First-principles data

crystal; space group; case; theory; remark; result
Si; Fd-3m; Pt on Si's site at the Frank partial of interstitial type, Burgers vector 1/3⟨111⟩, line along ⟨110⟩, fault plane (111), core structure: 5/7 ring, with every atom fourfold, one defect per 15.4 Å of line; dielectric-dependent r²SCAN hybrid on r²SCAN geometries; the same calculation in r2SCAN missed its lab check; binding energy to the dislocation in charge state 0 (positive = attractive) 1.43 eV
GaAs; F-43m; nickel interstitial at the Ga-core 30-degree Shockley partial, Burgers vector 1/6⟨112⟩, line along ⟨110⟩, glide plane (111), core structure: glide set, with its core atoms paired along the line, one defect per 16.0 Å of line; dielectric-dependent r²SCAN hybrid on r²SCAN geometries; the same calculation in r2SCAN missed its lab check in Si; binding energy to the dislocation in charge state 0 (positive = attractive) 0.58 eV
GaN; P63mc; substitutional Mn on the Ga site at a pure-screw threading dislocation (b = c), Burgers vector [0001], line along [0001], lowest core structure found, one defect per 10.4 Å of line; dielectric-dependent r²SCAN hybrid on r²SCAN geometries; the same calculation in r2SCAN missed its lab check in Si; defect–dislocation binding energy at midgap EF, q = +1 at the core and q = 0 in the bulk, positive for attraction 1.69 eV
SiC; P63mc; substitutional N on the C site at a pure-edge threading dislocation (b = a), 4H polytype, Burgers vector 1/3⟨11-20⟩, line along [0001], glide plane (1-100), lowest core structure found, one defect per 10.1 Å of line; dielectric-dependent r²SCAN hybrid on r²SCAN geometries; "the same calculation in r2SCAN missed its lab check in Si; may not be converged with the cell's size; a better reconstructed core would probably bind less"; defect–dislocation binding energy at midgap EF, q = -1 at the core and q = +1 in the bulk, positive for attraction 2.23 eV
Mo; Im-3m; interstitial O at the 1/2⟨111⟩ screw dislocation, Burgers vector 1/2⟨111⟩, line along ⟨111⟩, one defect per 8.1 Å of line; DFT-PBEsol; the same calculation in r2SCAN missed its lab check in other metals; defect–dislocation interaction energy, with attraction counted as positive 1.75 eV
Ge; Fd-3m; substitutional Hf on the Ge site at the 30° Shockley partial dislocation, Burgers vector 1/6⟨112⟩, line along ⟨110⟩, glide plane (111), core structure: glide set, with its core atoms paired along the line, one defect per 16.1 Å of line; DFT (r2SCAN); this method missed its lab check in Si; binding energy to the dislocation in charge state 0 (positive = attractive) 1.05 eV